Simulation summary

Formula & Symmetry & Theory & Result \\
\hline
Y₂TaNbO₈ & Immm & PBE & mean Nb–neighbor distance (6 nearest neighbors) 2.025 Å \\
Nb2TiVSe8 & C2/m & PBEsol & mean Nb–neighbor distance (6 nearest neighbors) 2.560 Å \\
Ta3NbP4 & C2 & PBEsol & mean Nb–neighbor distance (6 nearest neighbors) 2.518 Å; mean Ta–neighbor distance (6 nearest neighbors) 2.518 Å \\
NbWMo2O8 & P1 & PBE+D3(BJ) & mean Nb–neighbor distance (6 nearest neighbors) 2.069 Å \\
Hf₄Ta₃NbRe₄ & P2/m & PBEsol & mean Nb–neighbor distance (6 nearest neighbors) 2.691 Å; mean Ta–neighbor distance (6 nearest neighbors) 2.691 Å \\
NbNO & C2/m & PBEsol & mean Nb–neighbor distance (6 nearest neighbors) 2.054 Å \\
Ta₂WNbMo₂C₃N₃ & Cm & r²SCAN & mean Nb–neighbor distance (6 nearest neighbors) 2.207 Å; mean Mo–neighbor distance (6 nearest neighbors) 2.181 Å \\
NbSSe & Cm & PBE+D3(BJ) & mean Nb–neighbor distance (6 nearest neighbors) 2.530 Å \\
Li₂TaNbO₆ & C2 & PBEsol & mean Nb–neighbor distance (6 nearest neighbors) 1.987 Å; mean Ta–neighbor distance (6 nearest neighbors) 1.988 Å \\
Nb₂WO₈ & Cmmm & PBE & mean Nb–neighbor distance (6 nearest neighbors) 2.040 Å \\
TaNbP₂ & Pc & PBE & mean Nb–neighbor distance (6 nearest neighbors) 2.543 Å; mean Ta–neighbor distance (6 nearest neighbors) 2.542 Å \\
TaNb3Bi4 & C2 & PBE & mean Nb–neighbor distance (6 nearest neighbors) 2.889 Å; mean Ta–neighbor distance (6 nearest neighbors) 2.891 Å \\
Nb₄S₃Se₄Te & Cm & r2SCAN+D3(BJ) & mean Nb–neighbor distance (6 nearest neighbors) 2.576 Å \\
Nb₅W₃Se₈S₈ & P1 & PBE+D3(BJ) & mean Nb–neighbor distance (6 nearest neighbors) 2.520 Å \\
HfTa₂Nb₃N₆ & Cm & PBE & mean Nb–neighbor distance (6 nearest neighbors) 2.255 Å; mean Ta–neighbor distance (6 nearest neighbors) 2.209 Å \\
TaNb₂VP₄ & Cm & PBEsol & mean Nb–neighbor distance (6 nearest neighbors) 2.505 Å; mean V–neighbor distance (6 nearest neighbors) 2.422 Å \\